[r²SCAN ΔSCF] cubic BAs (space group F-43m), Be on B's site next to interstitial H, charge 0, atom: Be with 1 H at 1.40 Å and 4 As at 2.10 to 2.44 Å, part of the defect (remark: such values missed their lab check, which had only other elements; one k-point can split like atoms by about 0.3 eV; functionals differ on Be's initial-state shifts): Be 1s BE shift due to initial-state effects, relative to the Be-on-B defect at q = -1 = 1.20 eV, final-state relaxation contribution to the Be 1s BE shift (reference: Be on the B sublattice at charge -1) = 0.06 eV